DFT results

When [Ge(C₆H₄O₇)(OH)₂(H₂O)]2− in water (octahedral, singlet, ligand bound by 1 alcohol O and 2 carboxyl O; ligand, in any protonation state: citrate) is calculated with B3LYP-D4/C-PCM with 12 explicit outer waters, the mean bond length from Ge to the ligand's alcohol O is 1.850 Å, the mean length of the Ge–O bonds to the ligand's carboxyl donors is 1.975 Å, the average Ge–OH bond length is 1.829 Å, the mean Ge–O(water) bond distance is 2.051 Å, the number of solute–outer water hydrogen bonds with the solute as donor is 2 and the number of solute–outer water hydrogen bonds with the solute as acceptor is 9. We ran B3LYP-D4/C-PCM with 12 explicit outer waters on aqueous [Ge(C3H4O3)(OH)2(H2O)] (trigonal bipyramidal, singlet, ligand bound by 1 alcohol O and 1 carboxyl O; ligand, in any protonation state: L-lactate) and found that its mean bond length from Ge to the ligand's alcohol O is 1.808 Å, its mean length of the Ge–O bonds to the ligand's carboxyl donors is 1.936 Å, its average Ge–OH bond length is 1.788 Å, its mean Ge–O(water) bond distance is 1.938 Å, its number of solute–outer water hydrogen bonds with the solute as donor is 4 and its number of solute–outer water hydrogen bonds with the solute as acceptor is 4.